Computed values

Q: What does PBEsol ΔSCF on r2SCAN+rVV10 geometries give for a surface Al atom (bonded to F and 3 N; 1.7 Å below the adsorbate-free surface's top heavy atom; one of 2 alike) beside intact adsorbed SiCl4 on AlN(0001) with 0.75 F per top-layer Al atom (adsorption density 1.00 nm⁻²) (remark: its lab check passed, but had no case like this; the slab has an unscreened polarization field; the slab's own field lowers the top's lines by roughly 0.55 eV against the substrate's; its calibration, in a metal, may not carry over; at best metastable, as a reacted form is lower; a bond of the surface opens)?
A: The Al 2p3/2 binding energy (referenced to the vacuum level of the adsorbate-free surface, calibrated to one measured line) is 79.40 eV.